DFT results

Compound; Case; Theory; Remark; Switching barrier [meV per 5-atom cell]
α-In2Se3-like monolayer In2S3; under +1% biaxial strain, homogeneous polarization switching with fixed lattice constants; r2SCAN+rVV10; not checked against measurements; 32.79
α-In2Se3-like monolayer Ga2Se3; under +1% biaxial strain, homogeneous polarization switching with fixed lattice constants; DFT (PBEsol); not checked against measurements; 69.97